formula, symmetry, method, remark, result
MnZn6, Fm-3m, DFT-r2SCAN, -, avg. Bader charge (Mn) 0.30 e; avg. Bader charge (Zn) -0.05 e
monoclinic Sr3Rh2Ga4, C2/m, DFT-r2SCAN, -, ρλ along the worst axis 65.0 ×10⁻¹⁶ Ω m²
tetragonal La8Ge5Te, I-4, DFT-r2SCAN, -, La 5d orbital occupancy per atom 2.0; occupied La 5d band centre relative to E_F -2.05 eV; La 4f orbital occupancy per atom 0.1; occupied La 4f band centre relative to E_F -1.42 eV; Ge 4s orbital occupancy per atom 1.4; occupied Ge 4s band centre relative to E_F -7.81 eV
monoclinic NiTi2O2(PO4)2, P21/c, r²SCAN+U, -, elastic stiffness constant C46 3.1 GPa
monoclinic Ba4RhAu2, C2/m, DFT-r2SCAN, -, calculated bandgap 0.00 eV
cubic Fr2AgScBr6, Fm-3m, r²SCAN+rVV10, -, Ag 4d orbital occupancy per atom 9.9; centre of gravity of the occupied Ag 4d states with respect to the top of the valence band -1.94 eV; Sc 3d orbital occupancy per atom 1.6; Br 4p orbital occupancy per atom 5.6; centre of gravity of the occupied Br 4p states with respect to the top of the valence band -1.68 eV
hexagonal Zr5Sn3Te, P63/mcm, DFT-r2SCAN, -, average imaginary part of the interband relative permittivity (800–2500 nm) 39
tetragonal LaNb4O6, P4/mmm, DFT-r2SCAN, "metallic, and in good metals electrons carry most of the heat", B/G ratio 1.89; longitudinal acoustic velocity 7.17 km/s; transverse sound velocity 3.99 km/s; Debye velocity 4.44 km/s; characteristic Debye temperature Θ 567 K; κ_min 1.5 W/mK
letovicite (N3H13S2O8), -, r²SCAN+rVV10, -, V_zz(S) 2.59 ×10²¹ V/m²; asymmetry parameter of the electric field gradient at S 0.25; magnitude of e²qQ/h at the S site 4.34 MHz; highest S NQR frequency 2.19 MHz
W8Ru, I4/mmm, DFT-r2SCAN, -, reflectance at 450 nm 56 %; reflectance at 550 nm 53 %; reflectance at 633 nm 54 %; reflectance at 650 nm 55 %
hexagonal Mg7Bi, P-6m2, DFT-r2SCAN, -, Bi 6s PDOS at E_F (states/eV/Bi atom) 0.013; Bi 6p PDOS at E_F (states/eV/Bi atom) 0.30
rhombohedral Mg2Pt3Al2, R-3m, DFT-r2SCAN, "metallic, and in good metals electrons carry most of the heat", B/G ratio 1.86; longitudinal acoustic velocity 4.77 km/s; transverse sound velocity 2.67 km/s; Debye velocity 2.97 km/s; characteristic Debye temperature Θ 348 K; κ_min 0.87 W/mK
monoclinic Eu2Au2Sn5, P21/m, DFT-r2SCAN, -, average QTAIM atomic volume of Eu 20.8 Å³; average QTAIM atomic volume of Au 26.8 Å³; average QTAIM atomic volume of Sn 26.7 Å³
tetragonal Nb4WMo5, P4/mmm, DFT-r2SCAN, -, N(E_F) with SOC 0.55 per eV per atom
hexagonal Sc6GaAs2, P-62m, DFT-r2SCAN, -, Drude plasma frequency 1.76 eV; rms electron group velocity at E_F 2.22 ×10⁵ m/s; λ × ρ_0 39.3 ×10⁻¹⁶ Ω m²; lowest free-carrier plasma energy 1.43 eV; maximum plasma energy ħω_p 2.27 eV; ρ × λ (best axis) 26.7 ×10⁻¹⁶ Ω m²
tetragonal Ca2RuIr3Ge4, P-4m2, DFT-r2SCAN, -, small-sphere absorption in water over the 400–700 nm range 20 μm²/μm³; small-sphere absorption in water over the 700–1350 nm range 5.8 μm²/μm³
monoclinic C13H9AgN4O3, Cc, r²SCAN+rVV10, -, electron DOS effective mass 2.2 m_e; electron effective density of states (Nc) at 300 K 8.4e+19 cm⁻³; energy offset of the second conduction band from the first 0.51 eV; hole effective mass 30 m_e; m_h* (DOS) 13 m_e; VB effective density of states at 300 K 1.1e+21 cm⁻³
rhombohedral ZnGeF6 (zinc hexafluorogermanate), R-3, DFT-r2SCAN, -, average QTAIM atomic volume of Zn 8.4 Å³; average QTAIM atomic volume of Ge 5.4 Å³; average QTAIM atomic volume of F 13.4 Å³
orthorhombic CsKLiCl3, Cmcm, r²SCAN+rVV10 shifted to the HSE06 gap, -, refractive index in the long-wavelength limit 1.57; high-frequency dielectric constant 2.46; index of refraction at 589 nm 1.59; birefringence in the long-wavelength limit 0.007; Δn at 589 nm 0.007; Abbe number (ν_d) 50
hexagonal YRu2Zn3, P6/mmm, DFT-r2SCAN, -, elastic stiffness constant C11 175 GPa; elastic stiffness constant C12 114 GPa; elastic stiffness constant C13 98.5 GPa; elastic stiffness constant C33 272 GPa; elastic stiffness constant C44 58.9 GPa
Cr2Ti3Sn(PO4)6, P1, r²SCAN+U, -, Cr 3d orbital occupancy per atom 4.3; centre of gravity of the occupied Cr 3d states with respect to the top of the valence band -2.16 eV; Ti 3d orbital occupancy per atom 2.0; centre of gravity of the occupied Ti 3d states with respect to the top of the valence band -4.59 eV; Sn 5s orbital occupancy per atom 0.6; centre of gravity of the occupied Sn 5s states with respect to the top of the valence band -11.08 eV
monoclinic Mg5VCl12, C2/m, r²SCAN+U+rVV10, -, average spin moment per V atom including induced moments 3 Bohr magnetons
monoclinic Cs3HIF, P21/m, DFT-HSE06, -, calculated bandgap 4.11 eV
CaSn2Se3, Immm, r²SCAN+rVV10, -, B/G ratio 1.77; longitudinal acoustic velocity 4.24 km/s; transverse sound velocity 2.41 km/s; Debye velocity 2.68 km/s; characteristic Debye temperature Θ 266 K; κ_min 0.56 W/mK